Calculated properties

r2SCAN gives interstitial H next to interstitial N in monoclinic HfO2 (P21/c) (net spin 1 μB at charge +1 and 0 μB at charge 0, in a metastable form at charge 0) (remark: one charge is never the lowest (negative U); such barriers missed their lab check, and real ones can be far lower) a classical electron-capture energy barrier from the crossing of the configuration-coordinate curves, initial charge +1 of 0.64 eV and an Eb (Marcus), electron capture, q = +1 of 0.64 eV.